First-principles data

Compound  Space group  Functional  Result
monoclinic C8H10Br2MnN4O2  C2/c  r2SCAN+rVV10  net moment 0.00 μB per atom
monoclinic KNa2CeCl8 (potassium sodium cerium chloride)  P2/m  r2SCAN+rVV10 shifted to the HSE06 gap  refractive index at 589 nm (along a) 1.35; refractive index at 589 nm (along c) 1.81; refractive index at 589 nm (along b) 1.82